DFT results

At the PET-OMAD-S (machine-learned potential) level, titanium niobium oxide (TiNbO4) in Cmmm, #65 (-1% (100) biaxial strain) shows an E(ε) − E(0) of 3.836 meV per atom and an average in-plane stress (tensile positive) of -5.804 GPa.
According to SevenNet-l3i5+D3(BJ) (machine-learned potential), Li2GaAlGe2 in R3m (+1.8% shear strain between [11-20] and [0001]) has an E(ε) − E(0) of 0.495 meV per atom and a shear stress of 0.501 GPa.